Simulation summary

Cu2 Mg3 in C2/m, no. 12 / DFT-LDA / net magnetic moment μ 0.0 μB per atom
Ir1 Mg1 O12 Pt2 Ru2 in Cmmm, no. 65 / r2SCAN meta-GGA (remark: the magnetic order is undecided) / net magnetic moment μ 0.0 μB per atom